GaAs, complex of antisite Ga on the As sublattice and antisite Ga on the As sublattice, charge +1, spin 1/2, about Cs symmetry by r2SCAN on HSE06 geometries (remark: the ground state is unsure) => net spin magnetization summed over all As sites 0.42 electrons, net spin magnetization summed over all Ga sites 0.58 electrons
bare Mo(110), band of the rock of CH3 bonded to Mo and Si (mixed with the rock of CH3 bonded to Si; the highest in wavenumber of 3 such; one mode per cell) at the reacting site after the step SiHMe3 → SiMe3* + H*, 1.1 nm² cell by rev-vdW-DF2 (remark: not checked against measurements; the product may have lower forms) => infrared band strength per cell for out-of-plane polarisation 29 km/mol
4H-SiC [P63mc], Hg on Si's site, 4H polytype, charge +1, spin 3/2, on the hexagonal site of Si, about C3v symmetry, nucleus: C with 4 Si at 1.88 to 1.89 Å, 2.87 Å from the atom with the most spin, mean of 6 alike by r2SCAN on HSE06 geometries (remark: in a test radical the isotropic part was over 25% off the all-electron value) => ¹³C isotropic hyperfine parameter a_iso 5.22 MHz, b(¹³C) (where A∥ = a + 2b) 2.21 MHz
amorphous Al2O3 bearing 7.2 OH groups per square nanometer, N atom (bonded to 2 C and Zr, and to Al of the surface) of intact adsorbed Zr(NMe2)4, coverage 0.45 per nm² by HSE06 ΔSCF on r2SCAN+rVV10 geometries (remark: not checked against measurements; one small patch, and a learned potential made the glass; the surface is metastable, as it has a lower form; at best metastable, as a reacted form is lower) => N 1s XPS chemical shift referenced to nitrogen bonded to 2 C and Zr in gaseous tetrakis(dimethylamido)zirconium(IV) 0.54 eV